First-principles data

Q: What does r²SCAN give for AlMnS7Y3 (P63) (T = 300 K)?
A: The single-grain lattice thermal conductivity κl (a axis, 100 nm grain) is 1.2 W/mK, the b-axis κph within one 100 nm crystallite is 1.2 W/mK and the c-axis κph within one 100 nm crystallite is 1.8 W/mK.

Q: What does r2SCAN+rVV10 give for C7H2NBr2Cl (P21/m)?
A: The 1D u_rms(C) at 298 K is 0.156 Å, the 1D u_rms(H) at 298 K is 0.213 Å, the 1D u_rms(N) at 298 K is 0.198 Å, the 1D u_rms(Br) at 298 K is 0.177 Å and the 1D u_rms(Cl) at 298 K is 0.174 Å.

Q: What does r2SCAN + spin-orbit coupling give for S4Se2W3 (P3m1) (remark: The undoped crystal's own electrons and holes change the coefficient by 10 μV/K or more up to 10¹⁹ per cm³ at 900 K, and the second set's often at heavier doping and lower temperature too. Those values hang on the gap, and on giving electrons and holes the same relaxation time. r2SCAN usually makes a gap too narrow. HSE06 gives these bands a gap of 1.06 eV)?
A: The S (undoped, τ ∝ 1/DOS, 600 K) is 201 μV K⁻¹ and the S (undoped, τ ∝ 1/DOS, 900 K) is 150 μV K⁻¹.

Q: What does r²SCAN give for As2MgO4 (P42/mbc) (T = 300 K)?
A: The frequency at 50% cumulative lattice thermal conductivity is 53 cm-1 and the frequency at 90% cumulative lattice thermal conductivity is 269 cm-1.

Task: estimate the HSE06 + spin-orbit coupling result for conduction-band electrons in C14H28N2O12Zn (P-1) (remark: The electrons are so heavy that they may hop rather than move in bands, which the calculation assumes).
Answer: Seebeck coefficient at 600 K and a carrier concentration of 1e+18 cm⁻³ -706 μV K⁻¹, Seebeck coefficient at 600 K and a carrier concentration of 1e+19 cm⁻³ -508 μV K⁻¹, Seebeck coefficient at 600 K and a carrier concentration of 1e+20 cm⁻³ -307 μV K⁻¹ and Seebeck coefficient at 600 K and a carrier concentration of 1e+21 cm⁻³ -89 μV K⁻¹

Task: estimate the r²SCAN result for ErFS (P4/nmm).
Answer: u_rms of Er along c at 298 K 0.073 Å, rms thermal displacement of Er atoms normal to the c axis at 298 K 0.066 Å, u_rms of S along c at 298 K 0.073 Å, rms thermal displacement of S atoms normal to the c axis at 298 K 0.070 Å, u_rms of F along c at 298 K 0.082 Å and rms thermal displacement of F atoms normal to the c axis at 298 K 0.088 Å

Q: What does r²SCAN give for AlF6Ir (R-3) (T = 600 K)?
A: The cubic force at classical thermal amplitudes (% of harmonic) is 23, the percentage contribution of four-phonon processes to the scattering of heat-carrying phonons is 11 and the Wigner coherence term as a percentage of total κL is 6.

Task: estimate the r2SCAN+U result for Co6O11Sr (P63/mmc).
Answer: mean linear thermal expansivity at 100 K 2.9 ppm/°C, mean linear thermal expansivity at 200 K 5.8 ppm/°C, mean linear thermal expansivity at room temperature 7.7 ppm/°C, mean linear thermal expansivity at 400 K 8.7 ppm/°C, mean linear thermal expansivity at 500 K 9.3 ppm/°C and mean linear thermal expansivity at 700 K 9.9 ppm/°C

Task: estimate the r2SCAN + spin-orbit coupling result for conduction-band electrons in potassium monophosphide (P212121).
Answer: Seebeck coefficient at 600 K and a carrier concentration of 1e+18 cm⁻³ -568 μV K⁻¹, Seebeck coefficient at 600 K and a carrier concentration of 1e+19 cm⁻³ -371 μV K⁻¹, Seebeck coefficient at 600 K and a carrier concentration of 1e+20 cm⁻³ -184 μV K⁻¹ and Seebeck coefficient at 600 K and a carrier concentration of 1e+21 cm⁻³ -61 μV K⁻¹

Q: What does r2SCAN+rVV10 give for ZnBeTe2 (P-4m2) (at 300 K)?
A: The lattice thermal conductivity (kL) is 21 W/mK, the κL (isotopically pure) is 23 W/mK, the lattice contribution to the thermal conductivity with 100 nm grains is 9.3 W/mK, the lattice thermal diffusivity is 14 mm²/s, the CV is 1.49 MJ/(m³ K) and the heat-capacity-weighted anharmonic linewidth-to-frequency ratio in percent is 0.50.

Task: estimate the r²SCAN result for Cu4HfSe4 (I-42m).
Answer: average Cu vibrational frequency ωav 115 cm-1, average Hf vibrational frequency ωav 143 cm-1 and average Se vibrational frequency ωav 158 cm-1

Q: What does r²SCAN give for Ca4PtO6 (R-3c)?
A: The calculated smallest direct gap is 2.88 eV and the calculated band gap in the presence of spin-orbit coupling is 2.80 eV.

Task: estimate the r²SCAN result for IrMgO4 (Pnc2).
Answer: ΔHf -1.46 eV/atom

Q: What does r²SCAN give for OSY (Cmce) (T = 300 K)?
A: The lattice thermal conductivity (kL) is 6.5 W/mK, the κL (isotopically pure) is 6.6 W/mK, the lattice contribution to the thermal conductivity with 100 nm grains is 5.2 W/mK, the lattice thermal diffusivity is 3.1 mm²/s, the CV is 2.11 MJ/(m³ K) and the heat-capacity-weighted anharmonic linewidth-to-frequency ratio in percent is 1.9.

Task: estimate the r²SCAN result for Be2F7LiNa2 (P-421m).
Answer: largest linear electro-optic coefficient 0.22 pm/V, maximum electro-optic figure of merit n³r 0.51 pm/V and maximum n³r/ε with ε along the applied field 0.07 pm/V

Task: estimate the r²SCAN result for K5Pr4Si4O16F (I-4) (at 300 K).
Answer: median mean free path of heat-carrying phonons 30 nm, median speed of heat-carrying phonons 2.9 km/s and thermal-conductivity-weighted median phonon lifetime 6.7 ps